First-principles data

With PET-OMat-S (machine-learned potential), we obtain for HfTiSi2O8 [I-4m2] ((001) in-plane biaxial strain of -2.4%) an energy difference ΔE with respect to the unstrained lattice of 14.09 meV atom⁻¹ and a ⟨σ∥⟩ (tension positive) of -9.405 GPa.
With PET-OMat-S+D3(BJ) (machine-learned potential), we obtain for CuGaW2O8 [P2] ((010) in-plane biaxial strain of +1.5%) an energy difference ΔE with respect to the unstrained lattice of 3.985 meV atom⁻¹ and a ⟨σ∥⟩ (tension positive) of 3.811 GPa.
With rigid-ion Morse (force field), we obtain for TiGeSiO6 [P2] (uniaxial [010] strain of -3%) an energy difference ΔE with respect to the unstrained lattice of 3.045 meV atom⁻¹ and a uniaxial stress (tension positive) of -1.853 GPa.
Calculations on zinc sulfide [P3m1] (uniaxial [1-100] strain of +1.6%) with PET-OMat-S (machine-learned potential) yield an energy difference ΔE with respect to the unstrained lattice of 1.546 meV atom⁻¹ and a uniaxial stress (tension positive) of 1.513 GPa.
Calculations on Pb6S5Se [C2/m] ((001) in-plane biaxial strain of -1.5%) with r2SCAN meta-GGA yield an energy difference ΔE with respect to the unstrained lattice of 3.843 meV atom⁻¹ and a ⟨σ∥⟩ (tension positive) of -1.504 GPa.
Calculations on Hg6SSe2Te3 [P3m1] (+1.8% [0001]/[1-100] shear strain) with Stillinger-Weber (force field) yield an energy difference ΔE with respect to the unstrained lattice of 0.465 meV atom⁻¹ and a shear stress of 0.266 GPa.
With PET-OMat-S (machine-learned potential), we obtain for neodymium tantalate [P2/c] ((010) in-plane biaxial strain of +2%) an energy difference ΔE with respect to the unstrained lattice of 9.538 meV atom⁻¹ and a ⟨σ∥⟩ (tension positive) of 5.495 GPa.
With GGA-PBE, we obtain for CsCl-type rubidium iodide ((001) in-plane biaxial strain of +2%) an energy difference ΔE with respect to the unstrained lattice of 3.510 meV atom⁻¹ and a ⟨σ∥⟩ (tension positive) of 0.584 GPa.
Calculations on Hf2N2O [C2/c] ((001) in-plane biaxial strain of -3%) with SevenNet-0 (machine-learned potential) yield an energy difference ΔE with respect to the unstrained lattice of 25.18 meV atom⁻¹ and a ⟨σ∥⟩ (tension positive) of -10.61 GPa.
With PET-MAD-S 1.6 (machine-learned potential), we obtain for Mo6C5 [C2/m] ((001) in-plane biaxial strain of -0.8%) an energy difference ΔE with respect to the unstrained lattice of 1.737 meV atom⁻¹ and a ⟨σ∥⟩ (tension positive) of -3.061 GPa.
With SevenNet-l3i5 (machine-learned potential), we obtain for Sr2H2ClBr [P4mm] (+6.75% [110]/[001] shear strain) an energy difference ΔE with respect to the unstrained lattice of 6.304 meV atom⁻¹ and a shear stress of 1.406 GPa.
With PET-OMat-S+D3(BJ) (machine-learned potential), we obtain for Ga5AlN6 [P3m1] (-0.5% biaxial strain in the (0001) plane) an energy difference ΔE with respect to the unstrained lattice of 0.741 meV atom⁻¹ and a ⟨σ∥⟩ (tension positive) of -2.131 GPa.
Calculations on GeSiO4 [Cmmm] (+2% biaxial strain parallel to (001), zero out-of-plane strain) with GGA-PBEsol yield an energy difference ΔE with respect to the unstrained lattice of 10.66 meV atom⁻¹ and a ⟨σ∥⟩ (tension positive) of 9.620 GPa.
With PET-OMAD-S+D3(BJ) (machine-learned potential), we obtain for In2SeS [P-6m2] (-1% uniaxial strain along [11-20]) an energy difference ΔE with respect to the unstrained lattice of 0.531 meV atom⁻¹ and a uniaxial stress (tension positive) of -0.636 GPa.
Calculations on AuInSn [Cm] ((001) in-plane biaxial strain of +3%) with MACE-MPA-0 (machine-learned potential) yield an energy difference ΔE with respect to the unstrained lattice of 9.849 meV atom⁻¹ and a ⟨σ∥⟩ (tension positive) of 1.951 GPa.
With bond-order (force field), we obtain for zinc-blende gallium arsenide (uniaxial [111] strain of +1%) an energy difference ΔE with respect to the unstrained lattice of 0.836 meV atom⁻¹ and a uniaxial stress (tension positive) of 1.182 GPa.